Computed values

With PBEsol, we obtain for LiBiPb2O6 (space group R3, No. 146) (-1.5% biaxial strain in the (0001) plane) a cell parameter a of 5.674 Å, a lattice parameter c of 14.78 Å, a ρ of 8.780 g/cm3, an average nearest-neighbor distance of 2.166 Å, a smallest first-neighbour distance of oxygen of 2.134 Å and a maximum distance from O to its first-shell neighbors of 2.362 Å.